Task: estimate the MACE-MPA-0 (machine-learned potential) result for Mn incorporated on the Cu sublattice (Mn_Cu) (5-fold site) in orthorhombic AgCu3P4Sr2 (No. 21) (substituted fraction x = 1/9).
Answer: substitution energy E_sub -0.8 eV